At the DFT-LDA level, MnO$_2$ [Pnnm, No. 58] (at 4.5 GPa) shows a lowest optical phonon frequency at Γ (imaginary shown as negative) of 200.9 1/cm.
According to HSE06 hybrid DFT, GaO [Immm, No. 71] has an atomic volume of 14 Å³ per atom.
At the HSE06 hybrid DFT level, PbCa$_4$O$_5$ [I4/m, No. 87] (remark: doubtful: the cell's symmetry or starting geometry may have kept it from a lower structure) shows a calculated bandgap of 3.5 eV.
At the GGA-PBEsol level, ZnYSr [P4/nmm, No. 129] shows a density of electronic states g(E) within roughly 0.2 eV on either side of the Fermi level of 1.231 states/eV per atom, a Voigt–Reuss–Hill shear modulus of 14.40 GPa, a VRH-averaged elastic modulus E of 37.37 GPa, an elastic constant C$_{11}$ of 49.35 GPa, an elastic constant C$_{12}$ of 18.51 GPa and an elastic constant C$_{13}$ of 22.98 GPa.
According to GGA-PBEsol, Zr4GaGeC2 [P-6m2] has a formation energy of -0.9 eV per atom.
According to vdW-DF2, PtZr$_2$H$_2$ [I4/mmm, No. 139] has a lowest optical phonon frequency at Γ (imaginary shown as negative) of 101.9 1/cm.
According to r2SCAN+SOC, Mo$_5$W$_3$ [Fmmm, No. 69] has a formation energy of 0.0 eV per atom.
According to GLLB-SC, beta-cristobalite SiO2 [I-42d] (+3% uniaxial strain along [100], other dimensions held) has a calculated bandgap of 10.2 eV. Measurements on unstrained SiO2 (amorphous, fused silica) find a band gap of 8.9 eV.
At the r2SCAN meta-GGA level, RbTlTe [R3m] shows a hole conductivity effective mass (directional harmonic mean) of 0.754 m₀.
According to r2SCAN meta-GGA, Ga$_4$As$_2$BiP [I$\bar{4}$, No. 82] ((110)-plane biaxial strain: +0.8%) has a lattice parameter a of 5.788 Å, a lattice constant c of 11.64 Å, a calculated density of 5.697 g/cm^3, an average nearest-neighbor distance ⟨d$_{NN}$⟩ of 2.463 Å, a shortest Ga nearest-neighbour distance of 2.411 Å and a maximum first-shell bond length around gallium of 2.678 Å.
According to DD-RSH-CAM, Zn6S2TeSe3 [P1] (-0.75% uniaxial strain along [001]) has a calculated bandgap of 3.0 eV.
According to r2SCAN meta-GGA, ZnRh$_2$Ta [Pmmm, No. 47] has a lattice parameter a of 2.933 Å, a lattice parameter b of 3.432 Å, a lattice constant c of 5.802 Å, a calculated density of 12.86 g/cm^3 and an average nearest-neighbor distance ⟨d$_{NN}$⟩ of 2.674 Å.
According to HSE06 hybrid DFT, Zr3SiC [Pm-3m] has a density of electronic states g(E) within roughly 0.2 eV on either side of the Fermi level of 0.671 states/eV per atom, a Voigt–Reuss–Hill shear modulus of 29.85 GPa, a VRH-averaged elastic modulus E of 84.09 GPa, an elastic constant C$_{11}$ of 211.8 GPa, an elastic constant C$_{12}$ of 124.1 GPa and an elastic constant C$_{44}$ of 22.97 GPa.
At the DFT-LDA level, AuNaRbSb [Ama2, No. 40] shows a formation energy of -0.4 eV per atom.
According to HSE06 hybrid DFT, phi-In$_2$Ag (-3% (001) biaxial strain, out-of-plane dimension fixed) has a lowest optical phonon frequency at Γ (imaginary shown as negative) of 56.56 1/cm.
According to B3PW91, Al2CO [R-3m] (at 6 GPa) has a calculated lowest direct bandgap of 2.317 eV.
According to GW (G0W0 from r2SCAN), bismuthinite (Bi$_2$S$_3$) [Pnma, No. 62] (+1.5% (100) biaxial strain, out-of-plane dimension fixed) has a calculated lowest direct bandgap of 1.964 eV. In experiments on Bi2S3 (Pnma), the smallest direct gap is 1.7 eV (electrodeposited film).
According to WC+SOC, ZrYAs [P4/nmm, No. 129] has a density of electronic states g(E) within roughly 0.2 eV on either side of the Fermi level of 0.910 states/eV per atom.
At the r2SCAN meta-GGA level, InWTi$_2$ [P4/mmm, No. 123] (+3% axial strain in the [110] direction) shows a mean transverse normal strain of -0.845 %.
According to SCAN, K$_2$GeClBr$_3$ [Immm, No. 71] has a calculated lowest direct bandgap of 1.332 eV.
At the AM05 level, Ag$_2$Ni [I4/mmm, No. 139] shows a lowest optical phonon frequency at Γ (imaginary shown as negative) of 112.5 1/cm.
According to PBEsol+SOC, SnCr$_3$Ge$_2$ [P6/mmm, No. 191] has a density of electronic states g(E) within roughly 0.2 eV on either side of the Fermi level of 0.922 states/eV per atom.
At the WC level, AlIn$_2$PSb$_2$ [I$\bar{4}$m2, No. 119] (remark: doubtful: the gap is so narrow that the bands may be crossed or inverted) shows a calculated lowest direct bandgap of 0.113 eV.
According to r2SCAN+rVV10, PdSeO$_3$ [P2$_1$/m, No. 11] (-2.4% (001) biaxial strain, out-of-plane dimension fixed) has a lowest optical phonon frequency at Γ (imaginary shown as negative) of 101.8 1/cm.